At the DFT-HSE06 level, a Si dangling bond (backed by three O) near the interface of SiO2 on the polar faces of 4H-SiC (4.6 Å into the amorphous SiO2 from interface 1, the Si face, (0001), of 4H-SiC against SiO2, total charge 0, reaction: Si-H + NH3 → Si-NH2 + H2) (remark: one path at one site in one model; an end point may not be fully relaxed; more than one step, with one saddle converged; the path dips below its start; not checked against measurements) shows a forward barrier of 1.95 eV.